Simulation summary

WC gives Co$_{4}$Pt$_{2}$TiNiAl$_{8}$ [Imm2, #44] (remark: doubtful: it includes the strain energy of another functional's geometry) a Co$_{2}$PtNiAl$_{4}$–Co$_{2}$PtTiAl$_{4}$ mixing energy (Amm2 endmembers as reference) of 2.029 meV atom⁻¹.